Calculated properties

SbSBr (antimony sulfobromide) in C2/m, neutral antisite antimony on the sulfur sublattice (Sb_S), 36-atom cell; revPBE0 (remark: doubtful); theoretical widest DOS gap near the Fermi level EF 1.169 eV; vs expt.: undoped SbSBr (SbSI type, Pnma): band gap = 2.22 eV
K2Na3AuO4 in C2/m, neutral K interstitial, 30-atom cell; GW (G₀W₀@r²SCAN); theoretical widest DOS gap near the Fermi level EF 1.671 eV; theoretical electronic gap between occupied and empty levels 1.331 eV
MgTl₂ZnF₆ in P4/mmm; LDA (VWN); theoretical widest DOS gap near the Fermi level EF 3.643 eV; theoretical electronic gap between occupied and empty levels 3.643 eV
zircon-type hafnium orthosilicate, rhenium dopant on a silicon site (Re_Si), 12.5% Re; HSE06 (remark: doubtful: the run may have ended in a false, metastable or unconverged electronic or spin state); theoretical widest DOS gap near the Fermi level EF 2.616 eV; theoretical electronic gap between occupied and empty levels 1.584 eV; net spin magnetic moment per cell 1 μB; maximum site-projected spin moment 0.797 μB; vs expt.: undoped HfSiO4 (amorphous): band gap = 6.0 eV